{"compound": "RuLiCs2H6", "space_group": "P-3m1", "method": "DFT-r2SCAN", "shortest Ru–H bond length [Å]": 1.73, "shortest Li–H bond length [Å]": 2.01, "shortest Cs–H bond length [Å]": 3.19}
{"compound": "Ti3PdSr4O12", "space_group": "P-1", "method": "DFT-r2SCAN", "shortest Ti–O bond length [Å]": 1.94, "shortest Pd–O bond length [Å]": 1.98, "shortest Sr–O bond length [Å]": 2.60}
{"compound": "Bi2AuSb2", "space_group": "C2/m", "method": "r2SCAN+rVV10", "shortest Au–Sb bond length [Å]": 2.80, "shortest Au–Bi bond length [Å]": 2.94}
{"compound": "Ag2SbSiTe4", "space_group": "Fmm2", "method": "r2SCAN+rVV10", "shortest Si–Te bond length [Å]": 2.53, "shortest Ag–Te bond length [Å]": 2.78, "shortest Sb–Te bond length [Å]": 2.97}
{"compound": "Ni2SbTe", "space_group": "P-3m1", "method": "r2SCAN+rVV10", "Ni–Ni nearest-neighbor distance [Å]": 2.46, "shortest Ni–Sb bond length [Å]": 2.49, "shortest Ni–Te bond length [Å]": 2.54}
{"compound": "Os2Lu2Si2C", "space_group": "C2/m", "method": "DFT-r2SCAN", "shortest Os–C bond length [Å]": 1.88, "shortest Os–Si bond length [Å]": 2.37, "shortest Lu–C bond length [Å]": 2.60}
{"compound": "Bi2PtFeHf2", "space_group": "I-42d", "method": "DFT-r2SCAN", "shortest Fe–Bi bond length [Å]": 2.66, "shortest Hf–Fe bond length [Å]": 2.72, "shortest Hf–Pt bond length [Å]": 2.76}
{"compound": "Al2Ga2Ba", "space_group": "P4/nmm", "method": "DFT-r2SCAN", "shortest Ga–Al bond length [Å]": 2.65, "shortest Ba–Al bond length [Å]": 3.47}
{"compound": "Zr5S4", "space_group": "I4/m", "method": "DFT-r2SCAN", "shortest Zr–S bond length [Å]": 2.64}
{"compound": "Sr2NdCu2NbO8", "space_group": "I4/mcm", "method": "r2SCAN+U", "shortest Cu–O bond length [Å]": 1.95, "shortest Nb–O bond length [Å]": 1.95, "shortest Nd–O bond length [Å]": 2.47, "shortest Sr–O bond length [Å]": 2.74}
{"compound": "RhSc3N", "space_group": "Cmcm", "method": "DFT-r2SCAN", "shortest Sc–N bond length [Å]": 2.21, "shortest Sc–Rh bond length [Å]": 2.72}
{"compound": "C26H24CoN2O12", "space_group": "P-1", "method": "r2SCAN+rVV10", "shortest H–O bond length [Å]": 0.98, "shortest H–C bond length [Å]": 1.08, "shortest C–O bond length [Å]": 1.23, "shortest N–C bond length [Å]": 1.34, "C–C nearest-neighbor distance [Å]": 1.38, "shortest Co–O bond length [Å]": 2.08}